DFT results

* the product complex of the gas-phase ligand exchange Ga(CH3)3 + AlH(CH3)2 → GaH(CH3)2 + Al(CH3)3, singlet: r²SCAN-D4//ωB97X-D3(BJ) (remark: not checked against measurements) enthalpy at 298 K relative to the separated reactants -111.3 kJ/mol
* bare (110) face of tungsten, reaction [C4H9N]H* + HfCp(NMe2)3 → [C4H9N]Hf(C5H5)(NMe2)2* + HNMe2 (HfCp(NMe2)3 = (cyclopentadienyl)tris(dimethylamido)hafnium) at a full inhibitor layer of butylamine (bound by BuNH2 → C4H10N* + ½ H2; 6.1 per nm²), 1.48 nm² cell, gas at 10 Pa: transition-state theory on r²SCAN+rVV10 (remark: not checked against measurements; from a constrained structure, not a true saddle; with estimated vibrations) log10 of the prefactor of the reaction from the adsorbed state in s⁻¹ (250 °C) 8.2, log10 of the rate constant of the reaction from the adsorbed state in s⁻¹ (250 °C) -108.8
* rutile GeO2 (P42/mnm), Si on Ge's site: HSE06 only stable charge 0.00 e
* dissociation of adsorbed SiI2CH2CHCH2 into adsorbed SiICH2CHCH2 and an adsorbed I atom on Si-terminated MnP-type RhSi(011) (axes b < a < c): r²SCAN+rVV10//rev-vdW-DF2 (remark: the same calculation in rev-vdW-DF2 missed its lab check; no saddle, as the path falls straight to the products) energy of the proposed path's top above the adsorbed reactant 0.16 eV
* hydroxylated monoclinic ZrO2(-111), with 4.5 bridging OH per nm², reaction C3H9OSi* + H* → C3H10OSi at a full inhibitor layer of (dimethylamino)trimethylsilane (bound by SiMe3(NMe2) + H* → SiC3H9* + C2H7N; 3.0 per nm²), 1.33 nm² cell: transition-state theory on HSE06-D3(BJ)//r²SCAN+rVV10 (remark: r2SCAN+rVV10 missed its lab check on layers' densities and losses) Arrhenius activation energy of the forward reaction (250 °C) 0.49 eV, log10 of the rate constant of the forward reaction in s⁻¹ (250 °C) 7.4, Arrhenius activation energy of desorption of the gaseous product (250 °C) 1.54 eV, log10 of the rate constant of desorption of the gaseous product in s⁻¹ (250 °C) 4.3
* amorphous SiCN:H with a hydrogen content of 39 at.% (simulation cell Si36N22C28H54), reaction Si-H + H2 → Si-H + H2 of one molecule with one Si-H bond, at one 1.49 Å bond picked as typical, with the attacked Si bonded to 1 H, 1 N and 2 C, and the leaving H to 1 Si: rev-vdW-DF2 on r²SCAN+rVV10 geometries (remark: barely checked against measurements; the glass is a bond-switching model; other bonds change too; probably about 0.2 eV too low, to judge by coupled cluster on molecules) transition-state energy (relative to the free gas and the empty glass) 2.45 eV, activation barrier (from the molecule's lowest state beside the bond) 2.41 eV
* adsorbate-free Ru (0001) facet, C atom (bonded to 3 H and Si; one of 2 alike) of intact adsorbed SiMe2(NMe2)2, coverage 0.99 per nm²: RPBE ΔSCF on r²SCAN+rVV10 geometries (remark: not checked against measurements; the hole is probably overscreened in this small cell) core-level C 1s binding-energy shift (relative to C bonded to 3 H and Si in gaseous SiMe2(NMe2)2, after adding the adsorbate-free surface's work function) -0.20 eV
* an isolated pair of neutral He and Rb atoms, lowest electronic state found, relative to the separate atoms: scalar-relativistic ωB97M-V (remark: not checked against measurements) interaction energy (0.3 Å apart) 657.5 eV, interaction energy (0.35 Å apart) 475.2 eV, interaction energy (0.4 Å apart) 354.3 eV, interaction energy (0.45 Å apart) 267.8 eV, interaction energy (0.5 Å apart) 204.0 eV, interaction energy (0.6 Å apart) 122.0 eV